Q: What does r²SCAN-D4//ωB97X-D3(BJ) give for the gas-phase dissociation AcOEt → CH3CH2OCO + CH3 (parent molecule: ethyl acetate) (remark: not checked against measurements)?
A: The energy required to break the bond at T = 0 K is 3.69 eV.

Q: What does ωB97M-V//ωB97X-D3(BJ) give for the gas-phase dissociation MoO(NMe2) → Mo(NMe2) + O (remark: not checked against measurements)?
A: The energy required to break the bond at T = 0 K is 6.55 eV.